Simulation summary

- NbW₃Al₂N₆ (space group P1), neutral N vacancy (VN) (site 4 of 4), 36-atom cell, from the pure elements: r²SCAN+SOC (remark: doubtful: it includes the strain energy of another functional's geometry) formation energy E_f 2.00 eV
- NaY₃SiS₇ (space group P6₃), neutral Na self-interstitial (Naᵢ), 24-atom cell, from the pure elements: HSE06 formation energy E_f 1.94 eV
- Sn₂Pt₂S₇Te (space group Cm), neutral Sn on the Pt site (SnPt), 24-atom cell, from the pure elements: SCAN (remark: doubtful: it includes the strain energy of another functional's geometry) formation energy E_f 0.44 eV
- Sc₄Os₇Ge₆ (space group Im3̄m), neutral Os vacancy (VOs) (6-fold site), 34-atom cell, from the pure elements: PET-OMAD-S (machine-learned potential) formation energy E_f 1.95 eV
- Ti₆FeIn₂ (space group P6̄2m), neutral Ti self-interstitial (Tiᵢ), 27-atom cell, from the pure elements: TM (remark: doubtful: it includes the strain energy of another functional's geometry) formation energy E_f 2.42 eV
- LaAl₄ (space group I4/mmm), neutral Al vacancy (VAl) (5-fold site), 25-atom cell, La-rich: HSE06 (remark: doubtful: it includes the strain energy of another functional's geometry) formation energy E_f -0.23 eV
- BaZn3Ga4 (space group P4/mmm), neutral Ga vacancy, 32-atom cell, from the pure elements: SG4 (remark: doubtful: it includes the strain energy of another functional's geometry) formation energy E_f 1.42 eV
- Sc₂ZrZn (space group P4/mmm), neutral Zr on the Zn site (ZrZn), 32-atom cell, from the pure elements: LDA (remark: doubtful: it includes the strain energy of another functional's geometry) formation energy E_f 1.90 eV
- NbIrCo₄ (space group F4̄3m), neutral Ir vacancy (VIr), 24-atom cell, from the pure elements: MACE-MPA-0 (machine-learned potential) formation energy E_f 2.79 eV
- In₆N₅As (space group P31m), neutral As on the In site (AsIn) (site 1 of 3), 36-atom cell, from the pure elements: HSE06 (remark: doubtful: it includes the strain energy of another functional's geometry) formation energy E_f 2.74 eV
- Ca3La2 (space group R-3m), neutral H interstitial, 35-atom cell, Ca-rich: TM (remark: doubtful: it includes the strain energy of another functional's geometry) formation energy E_f -0.81 eV
- HfFe₂Ge (space group Fm3̄m), neutral Hf vacancy (VHf), 32-atom cell, from the pure elements: rMS-RPBEl (remark: doubtful: it includes the strain energy of another functional's geometry) formation energy E_f 5.69 eV
- FePt₃Ni₈ (space group P2/m), neutral Ni vacancy (VNi) (site 1 of 5), 24-atom cell, from the pure elements: r2SCAN formation energy E_f 1.49 eV
- InGa₅P₆ (space group P4̄m2), neutral In on the Ga site (InGa) (site 3 of 3), 24-atom cell, from the pure elements: PBEsol formation energy E_f 0.55 eV
- La₄As₃Se (space group P2/c), neutral La vacancy (VLa) (next to 4 As and 2 Se), 32-atom cell, from the pure elements: r2SCAN formation energy E_f 4.57 eV
- Rb₂NaTlF₆ (space group Fm3̄m), neutral Tl on the Rb site (TlRb), 40-atom cell, from the pure elements: HSE06 (remark: doubtful: it includes the strain energy of another functional's geometry) formation energy E_f 2.26 eV
- Ta₃In₂Se₆ (space group C2), neutral Ta on the Se site (TaSe), 33-atom cell, from the pure elements: PET-OMat-S (machine-learned potential) formation energy E_f 4.13 eV
- MgZrGa2 (space group P4/mmm), neutral Zr-on-Mg antisite, 32-atom cell, from the pure elements: HSE06 (remark: doubtful: it includes the strain energy of another functional's geometry) formation energy E_f 0.25 eV
- InClBr2 (space group C2), neutral Br-on-Cl antisite, 32-atom cell, from the pure elements: r²SCAN+D3(BJ) formation energy E_f 0.30 eV
- Ta₂Nb₃C₂N₃ (space group P3m1), neutral Nb vacancy (VNb) (site 2 of 3), 40-atom cell, from the pure elements: r²SCAN+SOC formation energy E_f 4.00 eV
- TaPd₆Te (space group P4/mmm), neutral Pd vacancy (VPd) (next to 8 Pd and 4 Te), 32-atom cell, from the pure elements: r2SCAN formation energy E_f 0.48 eV
- Sr2Au3Ga6 (space group P31m), neutral Sr vacancy, 33-atom cell, from the pure elements: r²SCAN+SOC (remark: doubtful: it includes the strain energy of another functional's geometry) formation energy E_f 3.36 eV
- Sc₃Ir₂Sn (space group P4/mmm), neutral Sn on the Ir site (SnIr), 24-atom cell, from the pure elements: PBEsol (remark: doubtful) formation energy E_f 1.34 eV
- Cs2CuAuI6 (space group I4/mmm), neutral I vacancy (6-fold site), 30-atom cell, from the pure elements: MACE-MPA-0+D3(BJ) (machine-learned potential) formation energy E_f 0.92 eV
- SnPt₂SSe₅ (space group P3m1), neutral S vacancy (VS), 36-atom cell, from the pure elements: SCAN+rVV10 (remark: doubtful: it includes the strain energy of another functional's geometry) formation energy E_f 2.30 eV
- Sr₃Zn₈Ga₃ (space group P1̄), neutral Zn vacancy (VZn) (8-fold site), 28-atom cell, from the pure elements: PBEsol (remark: doubtful: a label or description may not fit the structure that was computed) formation energy E_f 0.94 eV
- CuCr₅Se₈ (space group I4̄m2), neutral Cr vacancy (VCr) (6-fold site), 28-atom cell, from the pure elements: r²SCAN+rVV10 (remark: doubtful: it includes the strain energy of another functional's geometry) formation energy E_f 3.56 eV
- La₂Rh₃ZnGe₄ (space group P4̄m2), neutral Zn on the Rh site (ZnRh) (4-fold site), 30-atom cell, from the pure elements: HSE06 (remark: doubtful: it includes the strain energy of another functional's geometry) formation energy E_f 0.39 eV
- Sn₃GeSi (space group Cm), neutral Ge on the Sn site (GeSn) (site 5 of 6), 30-atom cell, from the pure elements: HSE06 (remark: doubtful: it includes the strain energy of another functional's geometry) formation energy E_f 0.10 eV
- CrAl₇ (space group Fm3̄m), neutral Al on the Cr site (AlCr), 32-atom cell, Al-rich: mBEEF (remark: doubtful) formation energy E_f -0.03 eV
- AlPS₂Se₂ (space group P222), neutral S vacancy (VS), 24-atom cell, from the pure elements: rVV10 formation energy E_f 1.82 eV
- ScAl2Si (space group I-4m2), neutral Sc vacancy, 36-atom cell, from the pure elements: PET-MAD-S 1.6 (machine-learned potential) formation energy E_f 2.27 eV